DFT results

At the GGA-PBE level, cubic PbAuNp (F$\bar{4}$3m) shows a maximum atomic magnetic moment μ$_{max}$ of 3.77 μB, a magnetization of 0.00 T, a magnitude of the spin polarisation of the Fermi-level density of states of 0.0 % and a magnetic energy difference ΔE = E$_{other}$ − E$_{FM}$ (lowest-energy other order) of -26 meV per magnetic atom.
At the GGA-PBE level, tetragonal SnZrLa (P4/nmm) shows a maximum atomic magnetic moment μ$_{max}$ of 0.14 μB, a magnetization of 0.06 T, a magnitude of the spin polarisation of the Fermi-level density of states of 2 % and a magnetic energy difference ΔE = E$_{other}$ − E$_{FM}$ (lowest-energy other order) of 10 meV per magnetic atom.
At the r²SCAN level, La2CoCuGa6 (P4mm) shows a maximum atomic magnetic moment μ$_{max}$ of 1.34 μB, a magnetization of 0.00 T, a magnitude of the spin polarisation of the Fermi-level density of states of 0.0 % and a magnetic energy difference ΔE = E$_{other}$ − E$_{FM}$ (lowest-energy other order) of -13 meV per magnetic atom.
At the r2SCAN+U level, orthorhombic Mn$_{8}$Sr$_{8}$O$_{21}$ (Pmm2) shows a maximum atomic magnetic moment μ$_{max}$ of 3.06 μB, a magnetization of 0.00 T and a magnetic energy difference ΔE = E$_{other}$ − E$_{FM}$ (lowest-energy other order) of -130 meV per magnetic atom.